Simulation summary

- CuCo2Fe3P6O24 (R3): HSE calculated E_gap 1.65 eV
- Pt6ZrY (P4/mmm): r²SCAN ε_2^inter(0.5 eV) 10, ε_2^inter(0.75 eV) 11, ε_2^inter(1 eV) 8.5, ε_2^inter(1.25 eV) 17, ε_2^inter(1.5 eV) 16, ε_2^inter(2 eV) 37
- VAgCs2Se4 (Fddd): r²SCAN+rVV10 V_zz(Cs) 1.68 ×10²¹ V/m², asymmetry parameter of the electric field gradient at Cs 0.86, Cs quadrupolar coupling constant C_Q (absolute value) 0.139 MHz, position of the highest-frequency peak in the cesium NQR spectrum 0.027 MHz, V_zz(Ag) -4.57 ×10²¹ V/m², asymmetry parameter of the electric field gradient at Ag 0.23
- CuScSnSe3 (P21/m): r²SCAN 3d-projected electron count per Cu site in the occupied bands 9.7, band center ε_3d − E_VBM of occupied Cu states -2.25 eV, 3d-projected electron count per Sc site in the occupied bands 1.7, 5s-projected electron count per Sn site in the occupied bands 1.9, band center ε_5s − E_VBM of occupied Sn states -6.09 eV, 5p-projected electron count per Sn site in the occupied bands 1.6
- Rh2LaCa2 (Immm): r²SCAN V_zz(Ca) 1.21 ×10²¹ V/m², asymmetry parameter of the electric field gradient at Ca 0.78, Ca quadrupolar coupling constant C_Q (absolute value) 1.20 MHz, position of the highest-frequency peak in the calcium NQR spectrum 0.239 MHz, V_zz(La) 5.30 ×10²¹ V/m², asymmetry parameter of the electric field gradient at La 0.58
- Ir3RhLa6 (P2_1/m): r²SCAN V/N 28.8 Å³/atom
- Ca9B2C4Cl8 (Cmcm): r²SCAN V_zz(B) -3.29 ×10²¹ V/m², asymmetry parameter of the electric field gradient at B 0.07, B quadrupolar coupling constant C_Q (absolute value) 3.23 MHz, position of the highest-frequency peak in the boron NQR spectrum 1.62 MHz, V_zz(C) -2.28 ×10²¹ V/m², asymmetry parameter of the electric field gradient at C 0.15
- UPdGa5 (P4/mmm): r²SCAN mean Bader basin volume V_Bader of U 20.7 Å^3, mean Bader basin volume V_Bader of Pd 19.6 Å^3, mean Bader basin volume V_Bader of Ga 17.7 Å^3
- ScMgRbSe3 (P2_1/m): r²SCAN+rVV10 d_NN(Mg–Se) 2.49 Å, d_NN(Sc–Se) 2.62 Å, d_NN(Rb–Se) 3.40 Å
- PtMn2Sb6 (P-31m): r²SCAN absolute local spin moment on Mn including SOC 3.38 Bohr magnetons
- FeMnTiHf (P4mm): r²SCAN ε_2^inter(0.5 eV) 38, ε_2^inter(0.75 eV) 27, ε_2^inter(1 eV) 21, ε_2^inter(1.25 eV) 21, ε_2^inter(1.5 eV) 17, ε_2^inter(2 eV) 14
- RhNiLa2Si4 (Amm2): r²SCAN elastic modulus c44 88.2 GPa, elastic modulus c55 66.6 GPa, elastic modulus c66 46.5 GPa
- MgAgNaBr4 (Imma): r²SCAN+SOC valence-band spin splitting 0.00 meV, α (VB spin splitting) 0.00 eV Å, conduction-electron spin splitting 0.00 meV, k-linear conduction-band spin-splitting coefficient 0.00 eV Å
- ZnAlF5 (Immm): r²SCAN shifted to the HSE06 gap refractive index n_a at 589 nm 1.43, n_b(589 nm) 1.41, index of refraction for c-polarized light (589 nm) 1.42
- ZnPtYGe2 (I-4m2): r²SCAN ε_2^inter(0.5 eV) 1.9, ε_2^inter(0.75 eV) 13, ε_2^inter(1 eV) 30, ε_2^inter(1.25 eV) 43, ε_2^inter(1.5 eV) 30, ε_2^inter(2 eV) 19
- Bi3Au2Sr2 (C2/m): r²SCAN+rVV10 (remark: metallic, and in good metals electrons carry most of the heat) B/G ratio 2.49, longitudinal sound velocity 2.92 km/s, transverse sound velocity 1.49 km/s, average sound velocity 1.67 km/s, Debye temp. 163 K, glass limit of κ_lat 0.35 W/m·K